Calculated properties

(101) surface of α-cristobalite SiO$_2$ with a single-silanol density of 4.9 nm⁻², Cl atom (in Cl4W; bonded to W; Cl-W 2.29 Å; one of 2 alike) of the adsorbed product of the step O-H* + WCl5 → O-WCl4* + HCl, coverage 0.61 per nm² / PBEsol ΔSCF on r2SCAN+rVV10 geometries (remark: not checked against measurements; the product may have lower forms) / E$_B$(Cl 2p3/2) − E$_B$(Cl 2p3/2, Cl bonded to H in HCl gas): -2.50 eV
Ru(0001), with a quarter layer of O in hcp hollows (2×2), Cl atom (bonded to Zr, and to 2 Ru of the surface) of intact adsorbed ZrCl4, coverage 0.99 per nm² / RPBE ΔSCF on r2SCAN+rVV10 geometries (remark: not checked against measurements) / Cl 2p3/2 core-electron binding energy shift (ΔCEBE) relative to Cl bound to Zr in an isolated ZrCl$_4$ molecule once the adsorbate-free substrate's work function is added: -2.04 eV
(2×1)-reconstructed Si(100) surface with each dimer atom capped by one H, Cl atom (in Cl3Sn; bonded to Sn; one of 3 alike) of reacted SnCl4 (split into Cl3Sn (on Si) and Cl (on Si)), coverage 0.85 per nm² / HSE06 ΔSCF on r2SCAN+rVV10 geometries (remark: not checked against measurements; other products may be lower) / E$_B$(Cl 2p3/2) − E$_B$(Cl 2p3/2, Cl bonded to Sn in SnCl$_4$ gas): -2.95 eV
uncovered (111) face of iridium, Cl atom (bonded to Ta, and to Ir of the surface; one of 4 alike) of intact adsorbed TaCl5, coverage 0.98 per nm² / PBEsol ΔSCF on r2SCAN+rVV10 geometries (remark: not checked against measurements) / Cl 2p3/2 BE shift (adsorbate-free surface's work function added, ref. Ta-bound Cl in TaCl$_5$ gas, 2.27 Å from its non-H neighbor): -2.24 eV
uncovered (110) face of molybdenum, Cl atom (bonded to Al, and to Mo of the surface) of intact adsorbed AlCl3, coverage 0.89 per nm² / r2SCAN ΔSCF on r2SCAN+rVV10 geometries (remark: not checked against measurements; at best metastable, as a reacted form is lower) / Cl 2p3/2 core-electron binding energy shift (ΔCEBE) relative to Cl bound to Al in an isolated AlCl$_3$ molecule once the adsorbate-free substrate's work function is added: -2.86 eV / initial-state contribution to the Cl 2p3/2 core-level shift relative to Cl bonded to Al in gas-phase AlCl$_3$, with the work function of the adsorbate-free surface added: 0.15 eV / Cl 2p3/2 final-state shift (screening part only) vs. Al-bonded Cl in AlCl$_3$(g), after adding the adsorbate-free surface work function: -3.01 eV
NH$_2$/H-terminated GaN(10$\bar{1}$0) (one NH$_2$ on each top-layer Ga, one H on each top-layer N), Cl atom (in ClMoO2; bonded to Mo) of the adsorbed product of the step N-H* + MoO2Cl2 → N-MoO2Cl* + HCl, coverage 1.01 per nm² / r2SCAN ΔSCF on r2SCAN+rVV10 geometries (remark: not checked against measurements; the product may have lower forms) / E$_B$(Cl 2p3/2) − E$_B$(Cl 2p3/2, Cl bonded to Mo in MoO$_2$Cl$_2$ gas): -4.01 eV / Cl 2p3/2 BE shift, initial-state part (reference: Cl bonded to Mo in gas-phase MoO$_2$Cl$_2$): -2.71 eV / final-state effect on the Cl 2p3/2 core-electron binding energy shift from Cl bonded to Mo in gaseous MoO$_2$Cl$_2$: -1.30 eV
adsorbate-free In$_2$O$_3$(111) in the bixbyite structure, Cl atom (bonded to 3 In of the surface) of reacted MoO2Cl2 (split into ClMoO2 (on In and O) and Cl (on In)), coverage 0.56 per nm² / HSE06 ΔSCF on r2SCAN+rVV10 geometries (remark: not checked against measurements; other products may be lower) / E$_B$(Cl 2p3/2) − E$_B$(Cl 2p3/2, Cl bonded to Mo in MoO$_2$Cl$_2$ gas): -2.28 eV
bare a-Al$_2$O$_3$, Cl atom (bonded to Al, and to Al of the surface) of intact adsorbed AlMe2Cl, coverage 0.90 per nm² / r2SCAN ΔSCF on r2SCAN+rVV10 geometries (remark: not checked against measurements; one small patch, and a learned potential made the glass; at best metastable, as a reacted form is lower) / core-level Cl 2p3/2 binding-energy shift (relative to Cl bonded to Al in gaseous AlMe2Cl): 0.10 eV / initial-state part of the Cl 2p3/2 shift (relative to Cl bonded to Al in gaseous AlMe2Cl): 1.01 eV / final-state (screening) part of the Cl 2p3/2 shift (relative to Cl bonded to Al in gaseous AlMe2Cl): -0.91 eV